DFT results

When FeO4 (I-42m) (at 6 GPa) is calculated with optB88-vdW, the volume is 10.9 Å^3/atom. We ran r2SCAN meta-GGA on ZrAuAg4 (P6/mmm) (using the ZrAuZn4 cell parameters) (remark: without LO-TO splitting) and found that its ω_max(Γ) is 282 1/cm. When BaAg3Pb (Fmm2) is calculated with DFT (PBEsol), the DOS within ~0.4 eV of EF is 0.460 states/eV per atom and the highest zone-center phonon frequency of the computed cell is 148.9 1/cm. We ran HSE06 hybrid DFT on ScTl2InCl6 (R3) (-3% uniaxial strain along [1-100]) and found that its computed electronic band gap is 3.60 eV.